| crystal | space group | system | theory | remark | result |
|---|---|---|---|---|---|
| P substituting for Al at the coincidence interface of Al-terminated θ-CuAl2(001) with Ti(0001) | - | solute coverage 1 atom per 1.08 nm², 3:15 coincidence cell, 15° rotation, Ti strained 0.1% and -3.6% | PBEsol | the same calculation in r2SCAN missed its lab check; an idealized interface, with no sites tried inside the Ti; the partner has distorted; may depend strongly on the coverage; the interface was relaxed in a higher electronic state; the conductor would break within itself first; the fracture surfaces are metastable | Rice-Wang change in the work of separation per solute atom (negative if embrittling) (solute on the Ti fracture surface) -0.68 eV |
| wurtzite gallium nitride | - | defect pair of a Zn substitutional on Ga and a Zn substitutional on Ga, most favourable atomic arrangement for each defect charge | r2SCAN | not checked against measurements | relaxation volume (charge 0) 2.2 Å³; slope of the formation energy with tensile biaxial strain in the (001) plane (charge 0) 25 meV/%; slope of the formation energy with tensile strain under uniaxial stress along [100] (charge 0, minimum over orientations) 6 meV/%; slope of the formation energy with tensile strain under uniaxial stress along [100] (charge 0, maximum over orientations) 12 meV/% |
| CHCHN(a) → C2H2(a) + N(a) on the Al-terminated (10-11) face of Ni2Al3 | - | - | rev-vdW-DF2 | the surface itself rearranges; a much lower path may exist | C-N distance in the transition state (breaking bond) 1.79 Å; magnitude of the transition state's imaginary frequency (rigid slab) 254 cm-1; net Bader charge on the adsorbate in the transition state -3.63 e; zero-point correction to the forward barrier -0.10 eV |
| amorphous SiO2 with a surface OH density of 4.1 nm⁻² | - | Si atom (in a molecule with no bond to the surface; bonded to O and 3 C) of intact adsorbed SiMe3(OH), adsorbate coverage of 0.69 per nm² | PBEsol ΔSCF on r2SCAN+rVV10 geometries | not checked against measurements; one small patch, and a learned potential made the glass; the surface is metastable, as it has a lower form | core-level Si 2p3/2 binding-energy shift (relative to Si bonded to O and 3 C in gaseous SiMe3(OH)) -0.34 eV |
| zinc-blende ZnS | F-43m | Sn substitutional on Zn, Δμ_i = 0 for all elements, relative to the elemental phases | HSE06 | not checked against measurements | formation energy with Fermi level in mid gap 2.81 eV; most stable charge with Fermi level in mid gap 1 e; formation energy with Fermi level at valence band top (charge +2) -0.50 eV; formation energy with Fermi level at valence band top (charge +1) 1.12 eV; formation energy with Fermi level at valence band top (charge 0) 2.97 eV |
| pristine (111) facet of Ir | - | ordered monolayer of the alcohol C10H5F17O (R-OH → RO* + ½ H2, R = 1H,1H,2H,2H-perfluorodecyl), 2.62 × 10¹⁴ molecules/cm², 1 per cell | rev-vdW-DF2 | not checked against measurements; a thicker slab probably binds a little more strongly | reaction energy per molecule (from the uncoated surface and the gas, negative if favourable) -0.57 eV; reaction energy per area (from the uncoated surface and the gas, negative if favourable) -1.5 eV/nm² |
| amorphous InGaZnO4 with an amorphous SiO2 overlayer | - | Zn atom (bonded to 4 O at 1.88 to 2.08 Å; 2.0 Å from the defect's centre; 1.1 Å into the amorphous InGaZnO4 from the interface) at an O vacancy (charge +2; 2.2 Å into the amorphous InGaZnO4 from the interface) in a stack | PBEsol ΔSCF on HSE06 geometries | atoms' shifts narrowly missed their lab check; one small model of the interface; includes a wider rearrangement of the stack; an unsure alignment; the defect has rebonded away from its first site | core-level Zn 2p binding-energy shift (relative to the mean line inside the amorphous InGaZnO4 without the defect) -0.04 eV; initial-state part of the Zn 2p shift (relative to the mean line inside the amorphous InGaZnO4 without the defect) -0.16 eV; final-state (screening) part of the Zn 2p shift (relative to the mean line inside the amorphous InGaZnO4 without the defect) 0.12 eV |
| bare Cu2O(111) | - | surface Cu atom (bonded to O, and to Cl of the adsorbate; 0.7 Å below the adsorbate-free surface's top heavy atom) beside reacted SiMe3Cl (split into C3H9Si (on Cu and O) and Cl (on Cu)), coverage 0.81 per nm² | HSE06 ΔSCF on r2SCAN+rVV10 geometries | its lab check passed, but had no case like this; another termination may be more stable; the surface is metastable, as it has a lower form; includes a rearrangement of the slab; its calibration, in a metal, may not carry over; other products may be lower; less sure for a transition metal in a compound | core-level Cu 2p3/2 binding energy (from the vacuum level of the adsorbate-free surface, calibrated to one measured line) 937.73 eV |
| bare Rh(111) | - | In atom (bonded to 3 Cl, and to 3 Rh of the surface) of intact adsorbed InCl3, coverage 1.01 per nm² | RPBE ΔSCF on r2SCAN+rVV10 geometries | its lab check passed, but had no case like this; its calibration, in a metal, may not carry over; at best metastable, as a reacted form is lower | core-level In 3d5/2 binding energy (from the Fermi level, calibrated to one measured line) 443.90 eV |
| slab model of the orthorhombic Pca21 ZrO2 (100) surface (free-standing, 6 cation layers) | - | polar axis c, 1×2 cell, bare surfaces, 1 Sn substituting for Zr per 51 Å² cell, dopants in the second cation layer | one-shot HSE06 on r2SCAN+rVV10 orbitals and geometries | the same calculation in r2SCAN+rVV10 missed its lab check; the doped film is only metastable with the dopants in the middle | segregation energy from the film's middle (negative if favorable) -0.055 eV per Sn |
| zircon-type hafnium silicate | - | defect pair of a P substitutional on Si and a P substitutional on Si, charge -1, spin 1/2, about C1 symmetry, nucleus: P with 3 O at 1.55 to 1.58 Å and 1 P at 2.23 Å, part of the defect, 2.23 Å from the atom with the most spin | HSE06 | this charge is never the stable one; the isotropic part lacks core polarization | isotropic ³¹P hyperfine coupling a 590 MHz; axial ³¹P hyperfine coupling b (A∥ = a + 2b) 27.4 MHz |
| La/F co-substituted polar orthorhombic ZrO2, La at 6.25% of the cation sublattice and F at 3.12% of the anion sublattice | - | zero external stress, single Zr30La2O62F2 SQS cell, concerted ferroelectric switching via tetragonal geometry | LDA | not checked against measurements | switching barrier 32.7 meV per formula unit; energy of the reversed state relative to the start, with the dopants left in place 11.6 meV per formula unit; spontaneous polarization (half the charge switched along c) 49.9 μC/cm² |